Calculated properties

At the r²SCAN+rVV10 level, HoNb4Se8 in P6_3/mmc, #194 shows an energy of formation of -1.3 eV/atom. According to r²SCAN, ordered ZnSe0.5S0.5 in R3m, #160 has an energy of formation of -0.9 eV/atom. According to r²SCAN+rVV10, Ge15As8Te3Br in Pm-3n, #223 has an energy of formation of 0.0 eV/atom. At the r²SCAN level, Be4UN4 in P4/nbm, #125 shows an energy of formation of -1.2 eV/atom.